Simulation summary

Crystal & Space group & System & Theory & Remark & Single-grain lattice thermal conductivity κ$_l$ (a axis, 100 nm grain) [W/(m K)] & κ$_L$ ∥ b (within one 100 nm grain) [W/(m K)] & Lattice thermal conductivity κ$_L$ of an individual 100 nm crystallite along the c axis [W/(m K)] \\
\hline
InBS$_2$ & R$\bar{3}$m & at 300 K & r2SCAN meta-GGA & - & 0.89 & 0.89 & 0.22 \\
CuAu$_2$F$_8$ & P2$_1$/c & at 300 K & r2SCAN meta-GGA & - & 2.6 & 1.4 & 1.6 \\
LaAgSe$_2$ & P2$_1$/c & at 300 K & r2SCAN+rVV10 & - & 0.56 & 0.82 & 0.77 \\
Y4Te2SeS4 & C2/m & at 300 K & r2SCAN+rVV10 & - & 2.3 & 1.7 & 2.3 \\
MgRh$_2$IrO$_6$ & R3 & at 600 K & r2SCAN meta-GGA & - & 6.2 & 6.2 & 5.8 \\
SrCa3Si2 & Pmc21 & at 600 K & r2SCAN meta-GGA & - & 0.91 & 0.85 & 0.85 \\
Mg$_3$Ta$_6$O$_{11}$ & P$\bar{3}$m1 & at 300 K & r2SCAN meta-GGA & - & 8.1 & 8.1 & 4.5 \\
Bi$_2$FePd$_3$O$_8$ & P$\bar{1}$ & at 600 K & r2SCAN+U & metallic, and in good metals electrons carry most of the heat; the lattice part leaves out scattering by electrons, so may be too high & 1.5 & 2.1 & 1.9 \\
CaAl$_2$Se$_2$S$_2$ & Cccm & at 600 K & r2SCAN meta-GGA & - & 1.5 & 0.68 & 0.56 \\
FeRuO4 & P21/c & at 600 K & r2SCAN+U & - & 5.3 & 5.3 & 5.8 \\
Sr$_4$PtO$_6$ & R$\bar{3}$c & at 300 K & r2SCAN meta-GGA & - & 2.6 & 2.6 & 3.1 \\
La$_6$UO$_{12}$ & R$\bar{3}$ & at 600 K & r2SCAN meta-GGA & - & 1.9 & 1.9 & 2.1 \\